Calculated properties

| Formula | Symmetry | Method | Mixing energy relative to AuSnAs and AuGeAs in the C2 structure [meV/atom] |
|---|---|---|---|
| ordered AuSn0.75Ge0.25As | P1 | r²SCAN+D3(BJ)-ATM | 7.737 |